Compound & Symmetry & System & Theory & Remark & Result \\
\hline
Ag2Cr2SiS6 & C2/m & - & PBEsol+DMFT & not the ground state & largest lasting magnetic moment of any d shell in the paramagnetic regime 3.095 μB; largest instantaneous d-electron local moment 3.310 μB \\
Nb2NiAs & P21/m & (010)-oriented surface, 7.2 Å film & r2SCAN & - & avg. NN distance rNN 2.439 Å; film thickness t from the outermost nuclear positions 5.840 Å; minimum distance between any two atoms 2.271 Å \\
Pd8AuSn2 & Immm & - & PBEsol+DMFT & - & largest lasting magnetic moment of any d shell in the paramagnetic regime 0.018 μB; largest instantaneous d-electron local moment 0.666 μB \\
Pd3Ni7 & P-6m2 & substitutional Ag impurity at the Ni site (Ag_Ni) (site 2 of 4), 14.3% Ag & HSE06 & doubtful: the cell isn't fully relaxed & density of states N(E) averaged over approximately EF ± 0.4 eV 0.400 states/eV per atom; DOS spin polarization near EF -35.51 %; net μ_spin per cell 6.801 μB; maximum local spin moment 1.338 μB \\
RuNi3Al4 & P4/mmm & (110)-oriented surface, 6.2 Å film & r2SCAN+rVV10 & - & theoretical bandgap energy 0.00 eV \\
A15 V3Pt & Pm-3n & Ta substituting for V, 1 in 24 & PET-OMAD-S (machine-learned potential) & - & substitution energy E_sub 0.21 eV \\
Li2In2STe3 & C2 & substitutional I impurity at the Te site (I_Te) (site 1 of 2), 1 in 12 & r2SCAN+D3(BJ)-ATM & doubtful: it includes the strain energy of another functional's geometry & substitution energy E_sub 0.59 eV \\
zinc monoxide (ZnO) & - & substitutional Ca impurity at the Zn site (Ca_Zn), 1 in 18 & r2SCAN & - & optical reflectance for 589 nm light 12.00 %; refractive index at a wavelength of 589 nm 1.994; k at 589 nm 0.316; refractive index at a wavelength of 193 nm 2.076; k at 193 nm 0.437 \\
Ba8Au5Ag & I-4 & neutral Ba vacancy (next to 1 Ag and 2 Au), 28-atom cell, from the pure elements & MACE-MPA-0 (machine-learned potential) & - & formation energy E_f 1.01 eV \\
natrochalcite-type NaH3Co2Mo2O10 & - & - & r2SCAN & - & maximum local spin moment 2.634 μB \\
elemental tantalum (Ta) & Im-3m & substitutional Ni (Ni_Ta), 1 in 32 & HSE06 & - & substitution energy E_sub 0.24 eV \\
Zr2Ti3Si4 & P21/c & Ga substituting for Si (next to 1 Si, 5 Ti and 3 Zr), 1 in 16 & HSE12 & - & density of states N(E) averaged over approximately EF ± 0.4 eV 0.427 states/eV per atom \\